compound; system; theory; remark; result
Mo(110), with half a layer of O in threefold hollows (2×1); one impact of a neutral 35 eV Ar atom, incident along the normal, aimed at a point 0.1 Å from the highest atom, which is O, on a line that passes 0.10 Å from O 1.1 Å above the top and 1.65 Å from Mo at the top, slab at 0 K, depths below the host's highest atom, negative above it; r²SCAN molecular dynamics; one trajectory, not a mean; "projectile depth at 73.2 fs -2.02 angstrom; projectile depth at 91.4 fs -2.65 angstrom; projectile depth at 109.5 fs -3.29 angstrom; projectile depth at 127.5 fs -3.92 angstrom"
H/Si(100)-(2×1) at 1 ML, one H on every dimer atom, with 6.8 per nm² of the H exchanged for F; one impact of a neutral 25 eV Ar atom, impinging along the normal, aimed 0.1 Å from the highest Si, with the line 0.59 Å from an F atom 1.5 Å over the top and 0.10 Å from an Si atom in the top level, surface at 0 K, depths below the host's highest atom (above it negative); r²SCAN molecular dynamics; one trajectory, not a mean; "projectile depth at 1.2 fs -4.69 angstrom; projectile depth at 7.1 fs -4.04 angstrom; projectile depth at 13.1 fs -3.39 angstrom; projectile depth at 19.7 fs -2.75 angstrom; projectile depth at 21.3 fs -2.63 angstrom; projectile depth at 30.3 fs -2.14 angstrom"